Simulation summary

| Crystal | System | Method | Remark | Distance between the sulfur solute and its closest iridium neighbor [angstrom] | Distance between the sulfur solute and its closest aluminum neighbor [angstrom] | Distance between the sulfur solute and its closest oxygen neighbor [angstrom] | Bader partial charge of the S impurity atom [e] | Hirshfeld magnetic moment of the S solute [Bohr magnetons] | Atomic volume of the S solute (Voronoi) [Å^3] |
|---|---|---|---|---|---|---|---|---|---|
| S on the Ir site at the coincidence interface between IrAl(110) and O-terminated α-quartz SiO2(0001) | solute at its lowest-energy site, one per 1.27 nm², with SiO2 strained 1.4% and -0.6% to fit a 10:6 surface-cell match at 0° rotation | r²SCAN | an idealized interface, with no sites tried inside the SiO2; the partner has distorted; the host has moments that may be an artifact | 2.32 | 2.41 | 2.99 | -0.70 | 0.00 | 21.9 |